DFT results

2H-SiC(10-10) slab in P6_3mc, slab thickness 10.7 Å, H-passivated
functional: r2SCAN
electron affinity (EA): 1.99 eV

antifluorite Na2Se in Fm-3m, (110) surface, 4.8 Å film
functional: PBEsol
electron affinity (EA): 2.23 eV

Zn2SeTe in P3m1, (11-20) surface, 6.3 Å film
functional: PBE+D3(BJ)
electron affinity (EA): 3.59 eV

Mg2AsI(11-20) slab in R3m, film thickness 8.8 Å
functional: HSE06
electron affinity (EA): 3.53 eV